{"formula": "Ca₂Pd₃Ge", "sg": "R-3m", "case": "r2SCAN-relaxed structure", "xc": "HSE06 + Boltzmann transport with a constant relaxation time", "remark": "the same calculation in r2SCAN missed its lab check on Hall coefficients for a constant mean free path; a component's sign depends on the scattering that is assumed", "ordinary Hall coefficient R_0 at 295 K in a weak field parallel to a (negative for electron-like carriers) [×10⁻¹⁰ m³/C]": -1.99, "ordinary weak-field Hall coefficient at 295 K with the field along the c axis (negative for electron-like carriers) [×10⁻¹⁰ m³/C]": -1.74, "ordinary ⟨R_H⟩ (295 K, B → 0, orientation average) [×10⁻¹⁰ m³/C]": -1.91}
{"formula": "one Bi adatom on Si(111):H (one H on each surface Si)", "case": "no reaction with the surface", "xc": "r2SCAN+rVV10", "remark": "this method missed its lab check; rests on an intact structure that is metastable against reacting with the surface", "adatom binding energy E_b, free-atom reference (positive = bound) [eV]": 0.18}
{"formula": "dissociation of gaseous Mo(PH₃) into Mo and PH₃", "xc": "CCSD(T)//ωB97X-D3(BJ)", "remark": "not checked against measurements; a species has a lower, rearranged form", "bond dissociation energy at 0 K [eV]": 0.15}
{"formula": "HfO2", "sg": "Pca21", "case": "N on O's site next to Si on Hf's site, in its lowest form at each charge", "xc": "DD-r2SCAN", "remark": "not checked against measurements", "relaxation volume for q = +3, E_F at the VBM [Å^3]": -2.3, "relaxation volume of the defect with charge +3, electron chemical potential at the CBM [Å^3]": 3.2, "dΔE_f/dε for (001) in-plane biaxial strain (positive in tension), q = +3, ε_F = 0 at the VBM [meV/%]": -31, "strain sensitivity of the charged-state formation energy at the VBM, q = +3, uniaxial tensile stress along [100], signed per unit tensile strain [meV/%]": -17}
{"formula": "decomposition of surface-bound HCN to surface-bound CN and hydrogen adatom on Ir(111)", "xc": "r2SCAN+rVV10//rev-vdW-DF2", "remark": "not checked against measurements", "surface reaction energy ΔE, each adsorbate in its own cell [eV]": -0.01}
{"formula": "InP (F-43m) with Te on 1.56% of the P sites (3.1×10²⁰ cm⁻³)", "case": "periodic array of neutral dopants, at the undoped r2SCAN+rVV10 lattice, no spin-orbit coupling", "xc": "r2SCAN", "remark": "not checked against measurements; the sampled k-points may miss some valleys", "Fermi energy measured from the bottom of the conduction band [eV]": 0.812}
{"formula": "reaction of HF with Si(GeH₃)F₂–GeH₃ (model compound for SiGe) that cleaves the Si–Ge linkage in aqueous solution", "case": "associative pathway, 3 additional explicit waters, etchant concentration 1 mol/L", "xc": "ωB97M-V/SMD//B3LYP-D4", "remark": "this method missed its lab check; in ωB97M-V/SMD it lies below a neighboring minimum, so is no barrier from that side", "ΔG(separated reactants → TS3) at 25 °C with 2 H transfers in TS3 [kJ mol⁻¹]": 51.5}
{"formula": "gas-phase dissociation GaCl(NMe2)2⁻ → GaCl(NMe2)⁻ + NMe2", "xc": "ωB97M-V//ωB97X-D3(BJ)", "remark": "not checked against measurements", "ΔE_diss(0 K) [eV]": 1.31}
{"formula": "pristine Mo(110)", "case": "reaction Mo(NtBu)2(NMe2)2 → Mo(NtBu)2(NMe2)* + NMe2* (Mo(NtBu)2(NMe2)2 = bis(tert-butylimido)bis(dimethylamido)molybdenum) at a full inhibitor layer of ethanol (bound by EtOH → C2H5O* + ½ H2; 5.9 per nm²), less one molecule per cell,, 10 Pa gas pressure, 1.54 nm² cell", "xc": "transition-state theory on rev-vdW-DF2//r2SCAN+rVV10", "remark": "not checked against measurements; a lower path may exist; from a constrained structure, not a true saddle; the inhibitors move aside, over an unknown barrier; the reference layer relaxed to a lower form; with estimated vibrations", "Arrhenius parameter E_a for the rate constant from the adsorbed state at 250 °C [eV]": 2.37, "common logarithm of the forward reaction rate coefficient (per second, from the adsorbed state) at 250 °C": -14.3, "log10 of the forward rate per site in s⁻¹ at 250 °C, ignoring the reverse reaction": -24.8}
{"formula": "gas-phase dissociative ionization e⁻ + IrCp(CO)(NMe3) → IrCp(CO)⁺ + NMe3 + 2 e⁻", "xc": "ωB97M-V//ωB97X-D3(BJ)", "remark": "not checked against measurements", "reaction threshold energy from thermochemistry at 0 K [eV]": 8.62}
{"formula": "amorphous SiO₂ film surface with an areal OH density of 4.1/nm²", "case": "reaction [C2H3O2]* + TiCl4 → Cl* + [C2H3O2]TiCl3 at a full inhibitor layer of acetic acid (bound by AcOH + OH* → C2H3O2* + H2O; 3.4 per nm²), less one molecule per cell,, 10 Pa gas pressure, 1.45 nm² cell", "xc": "transition-state theory on optB88-vdW//r2SCAN+rVV10", "remark": "not checked against measurements; an unconfirmed saddle; one patch of a glass that a learned potential made; the slab has a lower form; with estimated vibrations", "common logarithm of the forward reaction rate coefficient (per second, from the adsorbed state) at 250 °C": -0.2}
{"formula": "gas-phase reaction RhCl(PF3)2 → RhCl(PF3) + PF3", "xc": "r2SCAN-D4//PBE0-D3(BJ)", "remark": "not checked against measurements; spin-orbit coupling is treated only roughly; a ground state's spin is unsure", "298 K enthalpy of reaction [kJ mol⁻¹]": 224.9}
{"formula": "isolated neutral C–Zr atom pair", "case": "lowest state identified, negative values mean the zirconium end is negative", "xc": "scalar-relativistic r2SCAN", "dipole moment μ at an interatomic distance of 0.4 Å [D]": 0.16, "dipole moment μ at an interatomic distance of 0.45 Å [D]": 0.39, "dipole moment μ at an interatomic distance of 0.5 Å [D]": 0.61, "dipole moment μ at an interatomic distance of 0.6 Å [D]": 1.25, "dipole moment μ at an interatomic distance of 0.7 Å [D]": -0.60, "dipole moment μ at an interatomic distance of 0.8 Å [D]": 0.06}
{"formula": "CdTe (cadmium telluride)", "sg": "F-43m", "case": "under [110] uniaxial tensile stress", "xc": "RPBE", "σ_true (tension, ε = 30%) [GPa]": 4.51, "σ_true (tension, ε = 32.5%) [GPa]": 4.46, "σ_true (tension, ε = 35%) [GPa]": 4.38}
{"formula": "amorphous oxide of Ga and Zn in the atomic ratio 1:5", "case": "O atom (bonded to 1 Ga and 3 Zn; 3.68 Å from the defect) at interstitial H (charge +1; as a hydroxyl; nearest metals Zn at 2.4 Å, Zn at 2.4 Å, Zn at 2.6 Å, Zn at 2.8 Å and Zn at 2.8 Å)", "xc": "LAK on r2SCAN geometries", "remark": "such values missed their lab check; a learned potential made the glass; includes a lasting rearrangement of the glass", "NQCC C_Q for ¹⁷O [MHz]": 3.00}
{"formula": "W₃NiB₃", "sg": "Cmcm", "case": "structure optimized with r2SCAN, axes chosen so that c > b > a", "xc": "r2SCAN", "areal ballistic conductance for transport normal to the (111) plane [×10¹⁵ S/m²]": 0.493}
{"formula": "reaction Rh(EtCp)(chd)(g) + 57/2 N2O(g) → Rh(s) + 13 CO2(g) + 6 H2(g) + 57/2 N2(g) + 5/2 H2O(g)", "case": "chd: 1,3-cyclohexadiene", "xc": "rev-vdW-DF2", "remark": "this method missed its lab check, putting depositions too far uphill", "electronic energy change of the reaction, ΔE [eV]": -64.94, "ΔG at 200 °C with each gas at 1 bar [eV]": -81.32, "ΔG at 300 °C with each gas at 1 bar [eV]": -84.25, "ΔG at 400 °C with each gas at 1 bar [eV]": -87.24}
{"formula": "hydroxylated monoclinic ZrO2(-111), with 4.5 bridging OH per nm²", "case": "reaction O-H* + MoO2Cl2 → O-MoO2Cl* + HCl at a full inhibitor layer of trimethoxy(propyl)silane (bound by Si(nPr)(OMe)3 + H* → SiC5H13O2* + CH4O; 2.3 per nm²), 1.33 nm² cell", "xc": "HSE06-D3(BJ)//r2SCAN+rVV10", "remark": "not checked against measurements; other bonds change too", "adsorbed-product state energy with respect to the isolated reactants [eV]": 0.46, "ΔE_rxn (separated reactants → separated products) [eV]": -0.34}
{"formula": "gaseous AsH(NMe2)", "case": "name: (dimethylamido)hydridoarsenic", "xc": "ωB97M-V without VV10//ωB97X-D3(BJ)", "remark": "not checked against measurements", "static isotropic electronic polarizability α_iso [Å^3]": 10.8}
{"formula": "Gd-doped tetragonal (P42/nmc) HfO₂ with Gd on 12.5% of cation sites and compensating vacancies on 3.12% of O sites", "case": "in-plane lattice fixed to the polar phase's (111) plane at +2% biaxial strain, most stable orientation of this phase, one Hf₂₈Gd₄O₆₂ special quasirandom structure", "xc": "LDA", "remark": "not checked against measurements; the tetragonal cell is distorted, and is tetragonal only on average; 4f levels left out", "calculated VBM–CBM gap (counting any defect levels) [eV]": 4.15}
{"formula": "h-boron nitride", "case": "substitutional Co impurity at the B site", "xc": "HSE06", "remark": "less sure for a partly filled d or f shell; a charge may not be stable; the host's gap may be too narrow; this method missed its lab check", "(-/2-) defect level above the top of the valence band [eV]": 5.50, "(-/2-) defect level below the bottom of the conduction band [eV]": 0.02}
{"formula": "gaseous TaCl5(C2H4)⁻", "case": "doublet, anion of: pentachloro(ethylene)tantalum", "xc": "ωB97X-D3(BJ)", "distance from the Ta centre to the nearest ligand Cl atom [Å]": 2.355, "largest Ta–Cl separation between centre and ligand [Å]": 2.418, "Ta–C distance (center to ligand) [Å]": 2.508, "smallest C2H4-Ta-Cl angle [degrees]": 82, "largest C2H4-Ta-Cl angle [degrees]": 180, "min ∠Cl-Ta-Cl [deg]": 87}
{"formula": "zinc-blende GeSi", "sg": "F-43m", "case": "substitutional Pb impurity at the Si site, ordered cell, neutral defect", "xc": "PBEsol", "Pb–Ge distance to the 4 nearest Ge neighbors [Å]": 2.62, "longitudinal force constant Φ_L(Pb–Ge) for the 4 Ge atoms nearest to Pb [eV/Å²]": 7.3}
{"formula": "In₀.₅Ga₀.₅As(110) with an overlayer of Al₂O₃", "case": "mean line of the regular O atoms inside the amorphous Al2O3 in a stack", "xc": "r2SCAN ΔSCF on HSE06 geometries", "remark": "one small model of the interface; the alloy is an ordered stand-in", "O 1s XPS binding energy from the valence-band edge of In₀.₅Ga₀.₅As, calibrated with one measured peak [eV]": 532.46}
{"formula": "Mn-doped Σ3 (111)[1-10] coherent twin grain boundary of fcc Cu", "case": "replacing Cu, 3.01 solute atoms per nm²", "xc": "r2SCAN", "remark": "the solute's site lies off the boundary plane", "shortest Mn-Cu contact [Å]": 2.53, "Bader-analysis charge state of the manganese solute (negative = electrons gained) [e]": 0.70, "normal expansion relative to the clean grain boundary [Å]": 0.05, "magnetic moment of the Mn impurity [μ_B]": 3.87}
{"formula": "the reaction CH3CH(CH3)CH3* → CH3CH(CH2)CH3* + H* on Al-terminated Al3Ta(110)", "xc": "r2SCAN+rVV10//rev-vdW-DF2", "remark": "not checked against measurements", "surface reaction energy ΔE, each adsorbate in its own cell [eV]": 0.68}
{"formula": "aqueous cleavage of the In-O bond of [In(OH)3-OSi(OH)3]⁻ (a cluster model of a silicate of In) by acid hydrolysis with H3O⁺", "case": "with 3 extra water molecules treated explicitly, 1 mol L⁻¹ etchant, via hydrolysis", "xc": "ωB97M-V/C-PCM//B3LYP-D4", "remark": "this method missed its lab check; the metal has fewer neighbors than in many solids, so may react far more easily than its film; the metal may hold too few waters; ωB97M-V's barriers on metals are below measured ones; forms with a further bridge, which can be much lower, were left out", "ΔG‡(25 °C, largest rise from reactants or any earlier minimum) [kJ mol⁻¹]": 47.0, "log10 of the per-bond transition state theory rate in s⁻¹ at 25 °C in 1 M etchant": 4.6}
{"formula": "bare W(110)", "case": "Si atom (in SiH; bonded to H, and to 4 W of the surface) of reacted SiH2I2 (split into SiH2 (on W) and 2 × I (on W)), coverage 0.88 per nm²", "xc": "PBEsol ΔSCF on r2SCAN+rVV10 geometries", "remark": "not checked against measurements; other products may be lower", "Si 2p3/2 core-electron binding energy shift (ΔCEBE) from Si attached to 2 H and 2 I in an isolated SiH₂I₂ molecule after adding the work function of the surface without adsorbate [eV]": -3.48}
{"formula": "van der Waals stack of 4 MoSe₂ monolayers in the order AbA, BcB, CaC, BcB", "case": "anion positions in capital letters, lowest atomic plane first", "xc": "optB86b-vdW", "remark": "not checked against measurements", "vdW gap d_vdW between layers 1 and 2 from the bottom (atomic plane to atomic plane) [Å]": 3.167, "vdW gap d_vdW between layers 2 and 3 from the bottom (atomic plane to atomic plane) [Å]": 3.168, "vdW gap d_vdW between layers 3 and 4 from the bottom (atomic plane to atomic plane) [Å]": 3.167}
{"formula": "amorphous In-Ga oxide (In:Ga = 2:1)", "case": "metal with the most spin at an O vacancy (charge +1)", "xc": "LAK on r2SCAN geometries", "remark": "not checked against measurements; a learned potential made the glass; the isotropic part lacks core polarization; such forms are almost never the stable ones; most sites may ionize in a larger cell; some sites aren't minima in HSE06", "isotropic ¹¹⁵In hyperfine coupling (mean over 9 sites where that is In) [MHz]": 2507, "A_iso(¹¹⁵In) (min. of 9 sites where that metal is In) [MHz]": 1427, "isotropic ¹¹⁵In HFCC (maximum over 9 sites with In as that atom) [MHz]": 4243, "scatter (1σ) of the isotropic ¹¹⁵In hyperfine coupling (over 9 sites where that is In) [MHz]": 982}
{"formula": "reduced-density amorphous InGaZnO₄ (ρ = 4.75 g cm⁻³)", "case": "Zn atom (bonded to 4 O; 3.40 Å from the defect) at an O vacancy holding two H (charge 0; as two H on metals; the missing O was bonded to 2 In and 1 Zn; nearest metals In at 2.1 Å, In at 2.5 Å, Zn at 2.5 Å, Zn at 2.6 Å and Zn at 3.7 Å)", "xc": "HSE06 on r2SCAN geometries", "remark": "such values missed their lab check; a learned potential made the glass", "nuclear quadrupole coupling constant C_Q of ⁶⁷Zn [MHz]": 14.8}
{"formula": "monoclinic gallium(III) oxide", "case": "substitutional Ca impurity at the Ga site, most stable configuration of each charge state", "xc": "r2SCAN", "remark": "not checked against measurements", "lowest principal value of the defect elastic dipole, q = -1, Fermi energy at the valence-band maximum (expansion positive) [eV]": 12.6, "intermediate principal value of the force dipole tensor (elastic dipole, positive for dilation of the crystal) in the -1 charge state, E_F at the valence band top [eV]": 13.9, "elastic dipole tensor, max. principal value (q = -1, E_F at VBM, > 0 for expansion) [eV]": 16.7}